{"compound": "CsRbAu2I6", "space_group": "Cm", "method": "HSEsol", "E_f [eV per atom]": -0.76}
{"compound": "CsNaLa2O4", "space_group": "P-1", "method": "r2SCAN+rVV10", "E_f [eV per atom]": -2.80}
{"compound": "RbTaO3 (rubidium tantalate)", "space_group": "Pm-3m", "method": "r2SCAN", "E_f [eV per atom]": -2.83}
{"compound": "Tl2TiCl6", "space_group": "Fm-3m", "method": "PBE", "E_f [eV per atom]": -1.41, "observed": "formation enthalpy -1330 kJ/mol"}
{"compound": "Na2Sn3Br8", "space_group": "C2/m", "method": "r2SCAN+rVV10", "E_f [eV per atom]": -1.06}
{"compound": "LuB3O6", "space_group": "P63", "method": "PBE", "E_f [eV per atom]": -2.46}
{"compound": "Cr2GeAs", "space_group": "P21", "method": "PBE", "E_f [eV per atom]": -0.04}
{"compound": "Cs2KZn3As3", "space_group": "P-6m2", "method": "r2SCAN+rVV10", "E_f [eV per atom]": -0.58}
{"compound": "CuPtO2", "space_group": "Pmmm", "method": "r2SCAN", "E_f [eV per atom]": -0.61}
{"compound": "LaPdAuSnGe", "space_group": "P4/nmm", "method": "PBE", "E_f [eV per atom]": -0.74}
{"compound": "GdCo2Si2", "space_group": "I4/mmm", "method": "PBE", "E_f [eV per atom]": -0.81}
{"compound": "cristobalite-type boron orthophosphate", "space_group": "I-4", "method": "r2SCAN+rVV10", "E_f [eV per atom]": -2.52}
{"compound": "Fe3NiAs2", "space_group": "I-42d", "method": "r2SCAN", "E_f [eV per atom]": -0.08}
{"compound": "Ba2RuO3(BO3)", "space_group": "R-3m", "method": "r2SCAN", "E_f [eV per atom]": -2.36}
{"compound": "BaSr2F6", "space_group": "P-3m1", "method": "PBE0", "E_f [eV per atom]": -4.08}
{"compound": "YPtAs", "space_group": "F-43m", "method": "r2SCAN", "E_f [eV per atom]": -1.26}
{"compound": "NaAgF2", "space_group": "P63/mmc", "method": "r2SCAN", "E_f [eV per atom]": -2.06}
{"compound": "CsAgTe", "space_group": "Pnma", "method": "r2SCAN", "E_f [eV per atom]": -0.76}
{"compound": "AcPaO4", "space_group": "C2/c", "method": "r2SCAN", "E_f [eV per atom]": -3.89}
{"compound": "LiOH", "space_group": "P4mm", "method": "r2SCAN+rVV10", "E_f [eV per atom]": -1.53, "observed": "LiOH (tetragonal, P4/nmm): formation enthalpy -485 kJ/mol"}
{"compound": "LiTl2O2F3", "space_group": "P-3m1", "method": "r2SCAN+rVV10", "E_f [eV per atom]": -1.56}
{"compound": "LaIr3Zn4", "space_group": "P4/mmm", "method": "PBE", "E_f [eV per atom]": -0.28}
{"compound": "La8CoO", "space_group": "P-3m1", "method": "r2SCAN", "E_f [eV per atom]": -0.57}
{"compound": "MoRuAs2", "space_group": "Pmn21", "method": "r2SCAN", "E_f [eV per atom]": -0.20}
{"compound": "Na2CaGe", "space_group": "Pmmn", "method": "r2SCAN", "E_f [eV per atom]": -0.31}
{"compound": "BiI3", "space_group": "P21", "method": "PBE", "E_f [eV per atom]": -0.38, "observed": "BiI3 (R-3): formation enthalpy -150 kJ/mol, or -0.389 eV/atom (298 K)"}
{"compound": "LiCaC2N", "space_group": "P1", "method": "r2SCAN", "E_f [eV per atom]": -0.48}
{"compound": "KBaTa2O6", "space_group": "Fm-3m", "method": "PBE", "E_f [eV per atom]": -2.79}
{"compound": "SrMn3O4", "space_group": "Pm-3m", "method": "r2SCAN", "E_f [eV per atom]": -1.96}
{"compound": "LiMnCl3", "space_group": "P6322", "method": "r2SCAN+U", "E_f [eV per atom]": -1.78}
{"compound": "Ba2SnPoO6", "space_group": "R-3", "method": "r2SCANh", "E_f [eV per atom]": -2.19}
{"compound": "SrSmIr", "space_group": "Pbcm", "method": "r2SCAN", "E_f [eV per atom]": -0.55}